First-principles data

| compound | case | functional | remark | result |
|---|---|---|---|---|
| HF/Si(111)-(2×2) (adatoms plus rest atoms) at 0.7 HF nm⁻², from the clean surface | 1.53 nm² cell | r2SCAN+rVV10 | a rebuilt layer, which a real surface needn't reach; from a provisional projection | mean ICOHP of the intact back bonds to Si before the modification (surface Si bonded to 1 F of the added atoms) -5.01 eV; mean ICOHP of the intact back bonds to Si after the modification (surface Si bonded to 1 F of the added atoms) -5.53 eV |
| initially adsorbate-free CoSi<sub>2</sub>(111) with an outermost Si-Co-Si trilayer, bearing 12.8 adsorbed Br atoms per nm² | 1.10 nm² cell | r2SCAN+rVV10 | a rebuilt layer, which a real surface needn't reach; from a provisional projection | mean ICOHP of the intact back bonds to Si before the modification (surface Co bonded to 1 Br of the added atoms) -1.99 eV; mean ICOHP of the intact back bonds to Si after the modification (surface Co bonded to 1 Br of the added atoms) -1.91 eV |